Within r2SCAN on r2SCAN+rVV10 geometries, a surface Ir atom (bonded to 9 Ir, and to N of the adsorbate; 1.3 Å below the adsorbate-free surface's top heavy atom) beside intact adsorbed pyrrole on (111) surface of iridium with 25% of its fcc hollows occupied by oxygen in a 2×2 superstructure (surface coverage 0.98 nm⁻²) (remark: a bond of the surface opens) is found to have a Bader charge on Ir in the ground state of 0.16 e and a Bader charge of Ir with the core hole (hole charge included) of -0.01 e.